| compound | case | functional | remark | result |
|---|---|---|---|---|
| amorphous Al2O3 with 7.2×10¹⁴ OH/cm² | reaction O-H* + Ta(NMe2)5 → O-Ta(NMe2)4* + HNMe2 (Ta(NMe2)5 = pentakis(dimethylamido)tantalum), 1.11 nm² cell, gas at 10 Pa | transition-state theory on HSE06-D3(BJ)//r2SCAN+rVV10 | r2SCAN+rVV10 missed its lab check on sticking probabilities; crowded by its periodic images; includes a rearrangement of the surface; one patch of a glass that a learned potential made; other bonds change too; the slab has a lower form | log10 of the net rate per site in s⁻¹, ignoring competing reactions (150 °C) 4.1; log10 of the net rate per site in s⁻¹, ignoring competing reactions (250 °C) 4.1; log10 of the net rate per site in s⁻¹, ignoring competing reactions (350 °C) 4.0; log10 of the net rate per site in s⁻¹, ignoring competing reactions (450 °C) 4.0 |
| amorphous Si3N4 surface with 4.3 NH2 nm⁻² and 4.3 NH nm⁻² | reaction [C4H8O]* + Mo(CO)6 → [C4H8O]Mo(CO)5* + CO at a full inhibitor layer of butanal (bound by butanal → C4H8O*; 0.9 per nm²), 1.16 nm² cell, gas at 10 Pa | transition-state theory on optB88-vdW//r2SCAN+rVV10 | not checked against measurements; a higher saddle may lie on the way; from a constrained structure, not a true saddle; its edge-sharing tetrahedra may be unusually reactive; one patch of a glass that a learned potential made; the separated products may be too high; the slab has a lower form; with estimated vibrations | log10 of the net rate per site in s⁻¹, ignoring competing reactions (150 °C) -21.2; log10 of the net rate per site in s⁻¹, ignoring competing reactions (250 °C) -17.2; log10 of the net rate per site in s⁻¹, ignoring competing reactions (350 °C) -14.5 |
| TiN(100) (clean surface) | reaction WF6 → WF5* + F* at a full inhibitor layer of butanethiol (bound by BuSH → C4H9S* + ½ H2; 5.6 per nm²), 1.78 nm² cell, gas at 10 Pa | transition-state theory on rev-vdW-DF2//r2SCAN+rVV10 | not checked against measurements; an unconfirmed saddle; its electronic state is in doubt; other bonds change too; the inhibitors move aside, over an unknown barrier; the product can fall back, so it assumes a further step that takes 1 s; the reference layer relaxed to a lower form; with estimated vibrations | log10 of the net rate per site in s⁻¹, ignoring competing reactions (250 °C) -18.8; log10 of the net rate per site in s⁻¹, ignoring competing reactions (400 °C) -16.5; log10 of the net rate per site in s⁻¹, ignoring competing reactions (550 °C) -15.8 |
| clean tungsten (110) surface | reaction phenol → C6H5O* + H* (by C-H scission), 1.13 nm² cell, gas at 10 Pa | transition-state theory on optB88-vdW//r2SCAN+rVV10 | r2SCAN+rVV10 missed its lab check on sticking probabilities; assumes that the H is carried off; with estimated vibrations | log10 of the net rate per site in s⁻¹, ignoring competing reactions (150 °C) 3.6; log10 of the net rate per site in s⁻¹, ignoring competing reactions (250 °C) 4.3; log10 of the net rate per site in s⁻¹, ignoring competing reactions (350 °C) 4.3; log10 of the net rate per site in s⁻¹, ignoring competing reactions (450 °C) 4.3 |